First-principles data

| formula | space group | system | method | remark | result |
|---|---|---|---|---|---|
| RbCdZrF7 | Cmcm | (110) slab, terminated by a half layer of Rb over F | r²SCAN | - | surface energy 0.44 J m⁻² |
| double perovskite Ba2InSbO6 | - | Sn at the In position (SnIn), in the growth limit that most favours this defect | r2SCAN with HSE06 band edges | Its formation energy is below zero at every Fermi level, so either the crystal takes up this defect in bulk, or a competing phase that would limit it isn't listed | defect formation energy with E_F halfway between the VBM and CBM -1.46 eV |